First-principles data

formula  space group  case  method  volume per atom [Å³/atom]
Ta2W4Mo  R-3m  -0.8% uniaxial strain along [0001]  r2SCAN  16
SnGeSi4  P3m1  P = 1 GPa  PBEsol  22
Ga2AlN3  P3m1  +1.5% uniaxial strain along [0001]  PET-MAD-S 1.6 (machine-learned potential)  11
Ni2Pt2Al  C2/m  -  HSE06  13